Calculated properties

Q: What does phonons alone in r²SCAN, at 300 K give for LiRh2As [Fm-3m] (spin-orbit: if heavy)?
A: The ρph(300 K) is 16.88 uOhm cm and the r2SCAN electron mean free path at room temperature, including any spin-orbit correction is 15.7 nm.

Task: estimate the phonons alone in r²SCAN, at 300 K result for ScZrN2 [I41/amd] (spin-orbit: if heavy).
Answer: ρph(300 K) 13.02 uOhm cm and r2SCAN electron mean free path at room temperature, including any spin-orbit correction 9.2 nm